the largely disordered La/a-Al2O3 interface, with 2 O/nm² at the interface was studied in DFT-r2SCAN (remark: a learned potential made the glass), where its work function Φ of the detached electrode equals 2.792 eV and its unrelaxed work of adhesion equals 3.546 J/m².
the CuAl2(110)/LiI(100) interface was studied in r²SCAN+rVV10 (remark: this method failed a lab check: work of separation), where its ideal work of separation equals 0.40 J/m².